[PBE+D3(BJ)] monoclinic CsBSe3 (P2_1/c, monoclinic), (001) surface plane, 12.2 Å slab: electron affinity = 2.79 eV